Within DLPNO-CCSD(T)/CBS//B3LYP-D4 plus ωB97M-V/SMD solvation, the aqueous cleavage of the Si-C bond of SiF3-CH3 (a cluster model of a low-k organosilicate) by F⁻ (3 further explicit waters, etchant at 1 mol/L, associative path) (remark: this method missed its lab check) is found to have a Gibbs free energy of activation ΔG‡ at 25 °C for the greatest climb from the reactants or any previously reached minimum (whether or not on the path) of 135.1 kJ mol⁻¹ and a log10 of the pseudo-first-order Eyring rate constant per bond in s⁻¹ at 25 °C and 1 mol/L etchant of -10.9. the aqueous cleavage of the Si-N bond of Si(NHSiH3)2F-NHSiH3 (a cluster model of silicon nitride) by water (helped by NH4⁺) (with 3 extra explicit water molecules and 1 M etchant, via an associative route) was studied in LC-ωPBE-D3(BJ)/SMD//B3LYP-D4 (remark: this method missed its lab check; ωB97M-V's Si-N barriers are far below those from measured etch rates), where its Δ‡G at 25 °C (greatest increase from the reactants or any preceding local minimum) equals 67.7 kJ mol⁻¹ and its log10 of the pseudo-first-order Eyring rate constant per bond in s⁻¹ at 25 °C and 1 mol/L etchant equals 0.9. Within LC-ωPBE-D3(BJ)/SMD//B3LYP-D4, OH⁻-induced Si–Si cleavage of SiH(OH)2-SiH3 in water (cluster model for Si) (with 3 extra explicit water molecules and 1 M etchant, via an associative route) (remark: this method missed its lab check) is found to have a Δ‡G at 25 °C (greatest increase from the reactants or any preceding local minimum) of 39.9 kJ mol⁻¹ and a log10 of the pseudo-first-order Eyring rate constant per bond in s⁻¹ at 25 °C and 1 mol/L etchant of 5.8. Within PBE0-D3(BJ)/SMD//B3LYP-D4, the aqueous-phase hydrolysis of the Si-C linkage by H3O⁺ in the SiF3-CH3 cluster representing a low-κ organosilicate dielectric (with 6 extra explicit water molecules and 1 M etchant, via an associative route) (remark: this method missed its lab check; probably too high, as the hydronium must stay beside the bond) is found to have a Δ‡G at 25 °C (greatest increase from the reactants or any preceding local minimum) of 153.1 kJ mol⁻¹ and a log10 of the pseudo-first-order Eyring rate constant per bond in s⁻¹ at 25 °C and 1 mol/L etchant of -14.0.